## Mn2FePd9 [P-3m1], with the lattice vectors of Mn2FeNi9
r2SCAN meta-GGA results
magnetization M: 1.11 μ_B/atom